ωB97M-V/SMD//B3LYP-D4 run on the first transition state in the aqueous cleavage of the Si-N bond of Si(NH2)2(OH)-NHSiH3 (a cluster model of silicon nitride) by OH⁻, no further explicit waters, etchant at 1 mol/L, associative path; at this point: Si-O forms and H transfer finished: Si-N Wiberg bond order (bond to the leaving group) = 0.69, intrinsic atomic orbital charge on the central Si = 1.75 e, intrinsic atomic orbital charge on the leaving N = -1.20 e, Si-O Wiberg bond order (forming bond) = 0.20
r²SCAN with HSE06 band edges run on GeSi₃ (space group #115), phosphorus in an interstitial position, ordered alloy (remark: a lower state may be missing; a charge may not be stable; this method missed its lab check on levels) finished: zero phonon line (electron capture at charge +1) = 0.52 eV, relaxation energy (electron capture at charge +1) = 0.17 eV, mean phonon energy (electron capture at charge +1) = 22 meV, classical barrier to nonradiative capture (electron capture at charge +1) = 0.18 eV, emission width at 300 K (electron capture at charge +1) = 0.23 eV
r²SCAN ΔSCF run on monoclinic HfO2(010) between Pt(111) electrodes, Hf atom (bonded to 6 O at 2.04 to 2.36 Å and 1 Pt at 2.73 Å; 2.5 Å into the monoclinic HfO2(010) from the electrode's outer plane) in a stack (remark: atoms' shifts narrowly missed their lab check; one small model of the interface; the shift's zero is unsure by a few tenths of an eV; the frozen core made Hf's shifts 21% too large in test molecules) finished: core-level Hf 4f binding-energy shift (relative to the mean line 3 to 5.5 Å from the metal in the monoclinic HfO2(010)) = -0.35 eV
PBEsol run on monoclinic (P21/c) HfO2 with Ce on 6.25% of the cation sites, clamped to the polar phase's (111) plane at +2% biaxial strain, in its own lowest orientation, one quasi-random Hf30Ce2O64 cell (remark: not checked against measurements) finished: energy relative to the polar Pca21 film = -11.9 meV per formula unit
ωB97M-V/C-PCM//B3LYP-D4 run on exchange reaction Sb(OH)₂(OSb(OH)₂) + H₃PO₄ → P(O)(OH)₂(OSb(OH)₂) + Sb(OH)₃ in aqueous medium, purely implicit solvation in pure water, undissociated molecules at 1 M (remark: checked against only a few measurements) finished: Gibbs energy of reaction at 25 °C = -6.6 kJ/mol
r²SCAN-D4/SMD//B3LYP-D4 with no outer waters run on aqueous conversion of [WO2(O2)(OH)]⁻ (roughly trigonal bipyramidal, singlet, ligand bound by 2 O) to [WO(O2)(OH)3]⁻ (pentagonal pyramidal, singlet, ligand bound by 2 O), balanced by liquid water; ligand, in any protonation state: peroxide (remark: not checked against measurements) finished: standard Gibbs energy change at 25 °C = 23.3 kJ/mol
ωB97M-V without VV10//ωB97X-D3(BJ) run on gaseous Pt(PF3), name: (trifluorophosphine)platinum finished: dipole moment = 2.54 D
r²SCAN-D4/SMD//B3LYP-D4 with no outer waters run on aqueous conversion of [Hf(C2O4)2(H2O)4] (square antiprismatic, singlet, ligand bound by 4 carboxyl O) to [Hf(C2O4)2(H2O)3] (capped trigonal prismatic, singlet, ligand bound by 4 carboxyl O), balanced by liquid water; ligand, in any protonation state: oxalate (remark: not checked against measurements) finished: standard Gibbs energy change at 25 °C = 7.5 kJ/mol
PBE0-D3(BJ)//ωB97X-D3(BJ) run on gas-phase ion-pair formation e⁻ + W(vinyl)F5 → W(vinyl)F4⁺ + F⁻ + e⁻ (remark: not checked against measurements) finished: thermochemical threshold energy at 0 K = 9.08 eV
transition-state theory with Eckart tunneling on PW6B95-D3(BJ)//ωB97X-D3(BJ) run on homogeneous gas-phase silylation step AlCl₃ + Si₂H₆ → Al(SiH₃)Cl₂ + SiH₃Cl (remark: not checked against measurements; part of the path wasn't followed, so the barrier may be higher) finished: log10 of the rate constant in cm³ molecule⁻¹ s⁻¹ (100 °C, high-pressure limit) = -29.1, log10 of the rate constant in cm³ molecule⁻¹ s⁻¹ (200 °C, high-pressure limit) = -25.9, log10 of the rate constant in cm³ molecule⁻¹ s⁻¹ (300 °C, high-pressure limit) = -23.8, log10 of the rate constant in cm³ molecule⁻¹ s⁻¹ (400 °C, high-pressure limit) = -22.4
HSE06 run on m-hafnium dioxide, arsenic on the oxygen site, charge 0, spin 1/2, on the O site with 3 Hf at a mean 2.08 Å, about C1 symmetry, nucleus: Hf with 6 O at 2.06 to 2.28 Å and 1 As at 2.50 Å, 2.5 Å from the atom with the most spin (remark: this charge is never the stable one; the isotropic part lacks core polarization) finished: isotropic ¹⁷⁷Hf hyperfine coupling a = 87.9 MHz, axial ¹⁷⁷Hf hyperfine coupling b (A∥ = a + 2b) = 8.23 MHz
HISS run on oxygen-vacancy–sulfur complex near the interface of an amorphous HfO₂ film on amorphous In₃GaZn₂O₈, 0.1 Å into the a-HfO₂ from interface 1 (remark: one site in one model; not checked against measurements) finished: binding energy (positive if bound) relative to a free S atom (charge 0 before and after) = 4.94 eV